Calculations on rutile TiO2 with 2 Y for Ti and 1 O vacancy in 24 formula units (lowest arrangement found, stress-free, space group P1, the ideal rutile cell's axes a ≤ b) with r2SCAN+rVV10 (remark: not checked against measurements; the rutile cell can't hold a distortion that may lower it) yield an a-axis lattice constant of 4.637 angstrom, a b of 4.644 angstrom, a c lattice parameter of 3.013 angstrom, a formula-unit volume of 32.41 Å^3 and a max(abs(α − 90°), abs(β − 90°), abs(γ − 90°)) of 2.2 °. Calculations on the gas-phase reaction B(OtBu)3 + NH3 → B(NH2)(OtBu)2 + tBuOH with transition-state theory on r2SCAN-D4//PBE0-D3(BJ) (remark: not checked against measurements; the barrier from the reactants' complex may be much higher) yield a common logarithm of the pseudo-unimolecular rate constant in s⁻¹ at 200 °C with the co-reactant at 100 Pa of -9.9, a common logarithm of the pseudo-unimolecular rate constant in s⁻¹ at 300 °C with the co-reactant at 100 Pa of -7.7 and a common logarithm of the pseudo-unimolecular rate constant in s⁻¹ at 400 °C with the co-reactant at 100 Pa of -6.2. With HSE, we obtain for substitutional As on an In site near the Al$_{2}$O$_{3}$/InAs(001) interface with In-terminated InAs (6.8 Å into the InAs from interface 1, the upper cation-terminated (001) face of InAs against Al2O3, at a site bonded to 4 As) (remark: one site in one model) a net magnetic moment (spin only) in charge state 0 of 0.00 Bohr magnetons, a length of the shortest bond formed by the As atom, with As, in the 0 charge state of 2.526 angstrom and an IAO atomic charge of As for the defect in charge state 0 of 0.22 e. With DFT-LDA, we obtain for monoclinic Hf$_{0.5}$Zr$_{0.5}$O$_{2}$, space group P21/c, with Gd on 3.12% and Ta on 3.12% of cation sites (0 GPa, Hf$_{15}$Zr$_{15}$GdTaO$_{64}$ quasirandom supercell, single configuration) (remark: not checked against measurements) an average high-frequency dielectric constant ε$_{∞}$ of 5.16.